Calculations on a (11-20)-oriented delafossite copper indium oxide surface (terminated by CuInO2 over CuInO2, from the bulk band edges) with r²SCAN yield an electron affinity of 3.71 eV. With r²SCAN, we obtain for the (001) surface of ZnWO4 (P21/c) (ending in O over O and ZnW, from the bulk band edges) an electron affinity of 6.33 eV. Calculations on the (102) surface of AgCuAl2Te4 (I-4) (ending in AgCuAl2Te3 over Te, from the bulk band edges) with HSE06 yield an electron affinity of 3.42 eV. Calculations on a (1 1 1)-oriented strontium peroxide surface (C2/c, No. 15) (terminated by O over Sr, O and O, from the bulk band edges) with r²SCAN yield an electron affinity of 0.41 eV.